Simulation summary

Crystal, Space group, Case, Method, Remark, Result
ZrP2S6, Fdd2, -2.4% biaxial strain in the (100) plane, DFT (PBEsol), -, reciprocal of the direction-averaged inverse hole effective mass 1.575 m0; strain-induced change in total energy 3.702 meV atom⁻¹; avg. in-plane stress (+ = tension) -0.856 GPa
ScAlO3 (scandium aluminate), R32, -, GW (G0W0 from PBE), -, computed electronic band gap 6.99 eV
TiSiC2, P6_3mc, -, PET-MAD-S 1.6+D3(BJ) (machine-learned potential), without LO-TO splitting, maximum zone-center phonon frequency (no LO-TO splitting) 850 cm-1
LaCuPb, P6_3/mmc, -, DFT (PBE), -, computed electronic band gap 0.00 eV